DFT results

r2SCAN on HSE06 geometries gives a vacancy–C defect pair (V_B–C_B) in zincblende BN (charge +1, spin 3/2, about Cs symmetry, nucleus: B with 4 N at 1.53 to 1.58 Å, 1.53 Å from the atom with the most spin) (remark: in a test radical the isotropic part was over 25% off the all-electron value) an a_iso(¹¹B) of -7.73 MHz and a dipolar hyperfine coupling T of ¹¹B (A∥ = a_iso + 2T) of 1.04 MHz. HSE06 predicts that a F–B defect pair (F_O–B_Si) in zircon-type HfSiO4 (charge -1, spin 1/2, about Cs symmetry, nucleus: B with 3 O at 1.44 to 1.46 Å, part of the defect and with the most spin) (remark: this charge is never the stable one; in a test radical the isotropic part was over 25% off the all-electron value) has an a_iso(¹¹B) of 180 MHz and a dipolar hyperfine coupling T of ¹¹B (A∥ = a_iso + 2T) of 27.3 MHz. PBEsol on HSE06 geometries predicts that a Se–B defect pair (Se_Si–B_Si) in c-Si (charge 0, spin 1/2, about Cs symmetry, nucleus: B with 3 Si at 2.07 Å and 1 Se at 2.38 Å, part of the defect, 4.1 Å from the atom with the most spin) (remark: probably depends on the cell's size) has an a_iso(¹¹B) of 6.67 MHz, a dipolar hyperfine coupling T of ¹¹B (A∥ = a_iso + 2T) of 4.02 MHz, a ¹¹B quadrupolar coupling constant CQ of 2.62 MHz and a site spin magnetisation (Voronoi-cell integration) of 0.075 electrons. r2SCAN on HSE06 geometries predicts that a B–Al defect pair (B_Si–Al_Si) in sinoite (Si2N2O) (charge -1, spin 1/2, about C1 symmetry, nucleus: B with 1 O at 1.46 Å and 3 N at 1.57 to 1.62 Å, part of the defect, 1.62 Å from the atom with the most spin) (remark: in a test radical the isotropic part was over 25% off the all-electron value) has an a_iso(¹¹B) of -17.0 MHz and a dipolar hyperfine coupling T of ¹¹B (A∥ = a_iso + 2T) of 1.89 MHz.